Calculated properties

When ZnCN2 [R-3m] (-2.4% biaxial strain in the (11-20) plane, other dimensions held) is calculated with PBEsol+U, the energy relative to the unstrained cell is 16.20 meV/atom and the mean in-plane stress, positive in tension is -10.55 GPa.
We ran HSE06+D3(BJ) on monoclinic InSe [C2/m] (applied [010]–[100] shear of +3.38%) and found that its computed smallest direct gap is 1.712 eV, its energy relative to the unstrained cell is 2.350 meV/atom and its shear stress is 0.919 GPa. Measurements on unstrained InSe (layered) find a smallest direct gap of 1.42 eV (optical).
When TaIrSi2 [Pmc21] is calculated with HSE06, the volume is 14.4 Å³/atom.
When Mo3Cu2Al3 [P3m1] (on the lattice of Ta3Cu2Al3) is calculated with revTPSS, the density of states within about 0.2 eV of the Fermi level is 0.690 states/eV per atom.